transition-state theory on ωB97M-V//r2SCAN+rVV10 run on amorphous HfO₂ with 6.7×10¹⁴ OH/cm², reaction O-H* + HfCp(OMe)3 → O-Hf(C5H5)(OMe)2* + MeOH (HfCp(OMe)3 = (cyclopentadienyl)trimethoxohafnium) at a full inhibitor layer of (dimethylamino)trimethylsilane (bound by SiMe3(NMe2) + H* → SiC3H9* + C2H7N; 2.5 per nm²), 1.19 nm² supercell, gas pressure 10 Pa (remark: not checked against measurements; one patch of a glass that a learned potential made; with estimated vibrations) finished: log10 of net reaction events per site per second at 150 °C, disregarding competing reactions = -7.6, log10 of net reaction events per site per second at 250 °C, disregarding competing reactions = -7.5, log10 of net reaction events per site per second at 350 °C, disregarding competing reactions = -7.5
r2SCAN+rVV10 run on amorphous SiO2 with 4.1 OH per nm², reaction Co(CO)3(NO) → Co(CO)2(NO)* + CO, 1.45 nm² cell (remark: one patch of a glass that a learned potential made; the slab has a lower form) finished: newly formed Co-O bond length in the product = 2.15 Å
rev-vdW-DF2//r2SCAN+rVV10 run on bare TiN(100), MoO2Cl2 adsorbed on a full inhibitor layer of butylsilane (bound by SiH3(nBu) → SiC4H11* + ½ H2; 5.6 per nm²), less one molecule per cell,, 1.78 nm² cell (remark: not checked against measurements; it binds more strongly between the inhibitors) finished: molecular ΔE_ads (negative for binding) = -0.41 eV
transition-state theory on r2SCAN+rVV10 run on bare Cu(100), MoCl5 adsorbed on a full inhibitor layer of butanethiol (bound by BuSH → C4H9S* + ½ H2; 5.9 per nm²), less one molecule per cell,, 1.01 nm² cell, gas at 10 Pa (remark: not checked against measurements; it binds more strongly between the inhibitors; the adsorbed precursor is ionized, so this holds only at about one per cell; the reference layer relaxed to a lower form; with estimated vibrations) finished: base-10 logarithm of the equilibrium fractional coverage of the intact adsorbate at 400 °C, without reactions = -0.1
r2SCAN+rVV10 run on hydrogen-passivated Si₀.₅Ge₀.₅(100)-(2×1) surface with a single H on every dimer atom, reaction MoCl5 → MoCl5* (in which the surface's Si-Ge bond parts), 1.22 nm² of surface per supercell (remark: not checked against measurements; one random arrangement of the alloy; other bonds change too) finished: energy change of reaction from isolated reactants to adsorbed products = -0.54 eV
r2SCAN+rVV10 run on bare Ru(0001), bis(cyclopentadienyl)dimethylhafnium adsorbed on a full inhibitor layer of acetylacetone (enol) (bound by Hacac → C5H7O2* + ½ H2; 2.5 per nm²), less one molecule per cell,, 1.57 nm² cell finished: minimum C(molecule)–Ru(surface) distance = 2.21 Å, precursor Hf height relative to the top of the undisturbed layer (highest heavy atom) = 1.7 Å, adsorbate net charge from Bader analysis = 0.23 e
transition-state theory on rev-vdW-DF2//r2SCAN+rVV10 run on native oxide of molybdenum, modeled as amorphous MoO₃ with 4.1 OH per nm², reaction [C5H4N]H* + Ru(EtCp)2 → [C5H4N]Ru(EtCp)* + EtCpH (Ru(EtCp)2 = bis(ethylcyclopentadienyl)ruthenium) at a full inhibitor layer of pyridine (bound by pyridine → C5H4N* + H*; 2.0 per nm²), 1.46 nm² supercell, gas pressure 10 Pa (remark: not checked against measurements; a structure isn't fully relaxed; from a constrained structure, not a true saddle; its electronic state is in doubt; one patch of a glass that a learned potential made; the separated products may be too high; with estimated vibrations) finished: log10 of net reaction events per site per second at 150 °C, disregarding competing reactions = -26.2, log10 of net reaction events per site per second at 250 °C, disregarding competing reactions = -21.3, log10 of net reaction events per site per second at 350 °C, disregarding competing reactions = -17.9
transition-state theory on optB88-vdW//r2SCAN+rVV10 run on W(110) (clean surface), reaction [C4H7O]* + Mo(cht)(CO)3 → [C4H7O]Mo(cht)(CO)2* + CO (Mo(cht)(CO)3 = tricarbonyl(cycloheptatriene)molybdenum) at a full inhibitor layer of butanal (bound by butanal → C4H7O* + ½ H2; 4.0 per nm²), less one molecule per cell,, 1.48 nm² supercell, gas pressure 10 Pa (remark: not checked against measurements; a spectator ligand has slipped on or left its metal; an unconfirmed saddle; with estimated vibrations) finished: log10 of the rate constant from the adsorbed state in s⁻¹ at 250 °C = -4.6
HSE06-D3(BJ)//r2SCAN+rVV10 run on amorphous Al₂O₃ with 7.2×10¹⁴ OH/cm², MoO2Cl2 adsorbed on a full inhibitor layer of (dimethylamino)dimethyl(octyl)silane (bound by SiMe2(nOct)(NMe2) + H* → SiC10H23* + C2H7N; 2.7 per nm²), less one molecule per cell,, 1.11 nm² of surface per supercell (remark: not checked against measurements; it binds more strongly between the inhibitors; one patch of a glass that a learned potential made; the slab has a lower form) finished: molecular ΔE_ads (negative for binding) = -0.64 eV
rev-vdW-DF2//r2SCAN+rVV10 run on amorphous Si₃N₄ slab terminated by F (4.3 per nm²) and NH (4.3 per nm²), reaction N-H* + Hf(OtBu)4 → N-Hf(OtBu)3* + tBuOH (Hf(OtBu)4 = tetrakis(tert-butoxo)hafnium), 1.16 nm² of surface per supercell (remark: not checked against measurements; its edge-sharing tetrahedra may be unusually reactive; one patch of a glass that a learned potential made; the slab has a lower form) finished: energy change of reaction from isolated reactants to adsorbed products = -0.96 eV, reaction energy including product desorption, relative to the separated reactants = -0.28 eV, reaction energy for desorption of the gaseous product = 0.68 eV